Computed values

According to r2SCAN, S substituting for P (site 2 of 3) in In5GaP6 (P1) (1 in 18) (remark: doubtful) has a substitutional energy of 0.3 eV.

At the HSE06 level, Au substituting for Ir in ScIr2In (P4/mmm) (1 in 16) shows a substitutional energy of 0.9 eV.

According to PBEsol, Cd substituting for Mg (next to 12 Co, 3 Mg and 1 Nb) in Mg3NbCo8 (P3m1) (1 in 9) has a substitutional energy of 0.4 eV.

According to PBEsol, Bi substituting for Sb in Sc4CSb2 (I4/mmm) (1 in 10) has a substitutional energy of 0.5 eV.

At the r2SCAN level, Au substituting for Ta in TaCr2 (Fd-3m) (1 in 8) shows a substitutional energy of 1.2 eV.

According to PET-OMat-S (machine-learned potential), an In-for-Ge substitution (InGe) (4-fold site) in Sr2ScIr4Ge3 (P-4m2) (sublattice concentration 1/12) has a substitutional energy of 0.1 eV.

According to HSE06, a C-for-P substitution (CP) in SrPd3P (Pm) (sublattice concentration 1/6) (remark: doubtful: it includes the strain energy of another functional's geometry) has a substitutional energy of 3.7 eV.

According to MS0, an O-for-P substitution (OP) in In4NPAs2 (Pm) (sublattice concentration 1/4) (remark: doubtful: it includes the strain energy of another functional's geometry) has a substitutional energy of -1.8 eV.

At the LDA level, Sn substituting for Al in In3AlAsSb3 (P3m1) (1 in 4) (remark: doubtful: it includes the strain energy of another functional's geometry) shows a substitutional energy of 0.6 eV.

At the PBEsol level, a W-for-Mo substitution (WMo) (site 1 of 4) in TaMo3 (P4/mmm) (sublattice concentration 1/24) shows a substitutional energy of 0.2 eV.

According to BLYP, a Cr-for-Ge substitution (Cr_Ge) in A15 V3Ge (sublattice concentration 1/8) (remark: doubtful: it includes the strain energy of another functional's geometry) has a substitutional energy of 0.5 eV.

According to r2SCAN, a Br-for-N substitution (BrN) in CuBC4N4 (P-43m) (sublattice concentration 1/16) has a substitutional energy of 3.4 eV.

At the HSE06 level, a Ga-for-Si substitution (GaSi) in CaMnRuSi2 (I-4m2) (sublattice concentration 1/10) (remark: doubtful: it includes the strain energy of another functional's geometry) shows a substitutional energy of 0.7 eV.

At the PBEsol level, a Si-for-Ge substitution (SiGe) in Mg3PtAl3Ge2 (P-62m) (sublattice concentration 1/6) shows a substitutional energy of 0.2 eV.

According to PBEsol, Mo substituting for W (site 1 of 3) in VW3N4 (Pmm2) (1 in 12) has a substitutional energy of -0.5 eV.

At the r2SCAN+rVV10+SOC level, Re substituting for Cu (site 1 of 2) in kesterite Cu2ZnSnSe4 (I-4) (1 in 10) (remark: doubtful: it includes the strain energy of another functional's geometry) shows a substitutional energy of 3.6 eV.